First-principles data

## wurtzite GaAs (space group P63mc), -3% biaxial strain in the (0001) plane
PBEsol+D3 results
calculated direct band gap: 0.540 eV
lab value: unstrained GaAs (zincblende, F-43m): band gap = 1.5 eV

## Cs2AgTaS4 (space group Fddd)
HSE06@PBE results
calculated direct band gap: 3.784 eV